Ta2O5 (Pmmn, No. 59); GGA-PBEsol; calculated Eg: 2.10 eV; vs experimental value: Ta2O5 (phase not stated): band gap = 3.9 eV
W2S3Se (Cm); r²SCAN; calculated Eg: 1.10 eV
Ru4Co3 (R-3m, No. 166); GGA-PBEsol; calculated Eg: 0.00 eV
rhombohedral Sb (R-3m), (11-20) surface, 6.6 Å film; optB88-vdW; calculated Eg: 0.39 eV; vs experimental value: bulk Sb (amorphous): band gap = 0.1 eV
CSiO4 (P321, No. 150); MS2; calculated Eg: 6.26 eV
vacancy-ordered double perovskite Cs2PbCl6, (110) surface, 7.7-Å-thick slab; GGA-PBE; calculated Eg: 1.56 eV
Mg3ZnHg2O6 (C2, No. 5); GGA-PBEsol; calculated Eg: 0.36 eV
β-Si3N4, (0001) surface, 7.3-Å-thick slab; HSE06@PBE; calculated Eg: 3.21 eV; vs experimental value: bulk Si3N4 (amorphous): band gap = 5.0 eV (stoichiometric)